Simulation summary

D03 Cu$_3$Al, (110) surface, 8.3 Å film
functional: r²SCAN
density of states N(E) averaged over approximately E$_F$ ± 0.2 eV: 0.334 states/eV per atom